{"compound": "Y6LuGaO", "space_group": "F-43m", "method": "SevenNet-l3i5 (machine-learned potential)", "polycrystalline transverse sound velocity [km/s]": 1.480, "Debye characteristic temperature from elastic data [K]": 168.8}
{"compound": "ZnCdHg2Te4", "space_group": "Cm", "method": "Stillinger-Weber (force field)", "polycrystalline transverse sound velocity [km/s]": 1.567, "Debye characteristic temperature from elastic data [K]": 164.3}
{"compound": "tetragonal Ag1 Cu1 Na1 P1 S4", "space_group": "I-4", "method": "PET-OMat-S (machine-learned potential)", "polycrystalline transverse sound velocity [km/s]": 2.430, "Debye characteristic temperature from elastic data [K]": 294.2}
{"compound": "monoclinic Ag1 Cu1 P6 Si4", "space_group": "Cm", "method": "DFT (PBEsol)", "polycrystalline transverse sound velocity [km/s]": 3.689, "Debye characteristic temperature from elastic data [K]": 464.3}
{"compound": "tetragonal Cr1 Ru4 Ti3", "space_group": "P4/mmm", "method": "DFT (PBEsol)", "polycrystalline transverse sound velocity [km/s]": 3.417, "Debye characteristic temperature from elastic data [K]": 474.0}
{"compound": "tetragonal Ga2 Nb1 W5", "space_group": "P-4m2", "method": "SevenNet-l3i5 (machine-learned potential)", "polycrystalline transverse sound velocity [km/s]": 2.168, "Debye characteristic temperature from elastic data [K]": 288.2}
{"compound": "monoclinic Al5 Cu4 Fe2 In3", "space_group": "C2", "method": "PET-OMat-S (machine-learned potential)", "polycrystalline transverse sound velocity [km/s]": 2.628, "Debye characteristic temperature from elastic data [K]": 348.2}
{"compound": "monoclinic La4 P1 Pd1 S1 Se1", "space_group": "P2/m", "method": "PET-OMAD-S (machine-learned potential)", "polycrystalline transverse sound velocity [km/s]": 2.024, "Debye characteristic temperature from elastic data [K]": 227.2}